DFT results

GGA-PBEsol gives the (11-20) surface of MgHgZnS3 in P3m1 (4.0 Å film) a valence band maximum below the vacuum level of 6.35 eV.
HSE06 hybrid DFT predicts that orthorhombic In2Si25C27 in Imm2 (middle impurity pair) (remark: doubtful) has a net μ_spin per cell of 2 Bohr magnetons.
GGA-PBEsol gives monoclinic InAlGa2AsPSb2 in Cm a hole conductivity effective mass (directional harmonic mean) of 0.077 m_e, a Voigt–Reuss–Hill shear modulus of 33.04 GPa, a Young's modulus (Voigt–Reuss–Hill average) of 83.69 GPa, a maximum phonon frequency at Γ (simulation cell) of 361.5 cm⁻¹ and an E_mix (ref. InGa3AsPSb2 and InAl3AsPSb2, both Cm) of -6.503 meV atom⁻¹.
PBE+D3(BJ) predicts that Hf4ZrS10 in C2/m has an atomic volume of 21.7 Å³/atom.
HSE06 hybrid DFT gives an ultrathin sheet of monoclinic WMoS3Se in Pm (N = 2 layers) (remark: doubtful) an electron affinity of 4.37 eV.
GLLB-SC predicts that GeSiO4 in Pmn21 has a theoretical Eg^dir of 4.971 eV.
GGA-PBE predicts that a neutral missing magnesium atom in rhombohedral CaMg3O8 in R-3 (supercell of 24 atoms) has a net μ_spin per cell of 2 Bohr magnetons and a largest single-site spin moment (m_max) of 0.317 Bohr magnetons.
DFT-LDA predicts that the (110) surface of Sc3In2N5 in I4/mmm (6.8 Å film) has a theoretical band gap of 0.73 eV.
r2SCAN meta-GGA gives a substitutional tungsten impurity at the niobium site (site 2 of 2) in trigonal Ta2NbVN4 in P3m1 (25% W doping) an electronic DOS in a window of about ±0.4 eV centered on the Fermi energy of 0.272 states/eV per atom.
r2SCAN+SOC gives a substitutional indium impurity at the zinc site in tetragonal ZnSnAs2 in P-4m2 (1 out of 8) (remark: doubtful: it includes the strain energy of another functional's geometry) an energy of substitution of 0.53 eV.
GGA-PBE gives the (11-20) surface of Fe2SeTe in P-6m2 (8.0 Å film) an E_surf of 0.47 J/m^2.
GGA-PBE gives monoclinic InGaP2 in Cm a unit-cell parameter a of 15.03 Å, a unit-cell parameter b of 4.039 Å and a unit cell dimension c of 9.680 Å.